Computed values

Q: What does harmonic transition-state theory on RPBE//rev-vdW-DF2 give for CH2CHCHC* → CHCHCHC* + H* on Ir(111)?
A: The log10 k_fwd (s⁻¹) at 200 °C is 7.8, the log10 k_fwd (s⁻¹) at 300 °C is 8.7, the log10 k_fwd (s⁻¹) at 400 °C is 9.3 and the log10 of the site-normalized backward rate constant in s⁻¹ at unit coverages, 300 °C is 8.1.